Calculated properties

Na2BeH4 [P2_1/m], hydrogen interstitial (H_i) by r2SCAN+rVV10, against HSE06's band edges → Hi donor level below the CBM 2.21 eV, acceptor level above the VBM 3.50 eV, deepest defect transition level, from the nearer of the VBM and CBM 2.21 eV
Na2ZrS3 [C2/m], interstitial hydrogen (H_i) by r2SCAN+rVV10, against HSE06's band edges → Hi donor level below the CBM 0.69 eV, acceptor level above the VBM 1.99 eV, deepest defect transition level, from the nearer of the VBM and CBM 0.69 eV
CaSnO3 [Pnma], interstitial H by a hydrogen-like model (on r2SCAN's band mass) → Hi donor level below the CBM 0.02 eV, deepest defect transition level, from the nearer of the VBM and CBM 0.02 eV